Calculated properties

Compound, Space group, Theory, Formation energy [eV atom⁻¹]
HfSbTa2, "P42/mmc, no. 131", DFT-r2SCAN, -0.16
TaRhGe, F-43m, r²SCAN+rVV10, -0.61
GeNb2O12SrTh2, "C2/c, no. 15", DFT-r2SCAN, -3.26
Ba2CdTaO6, Fm-3m, r²SCAN+D3, -2.70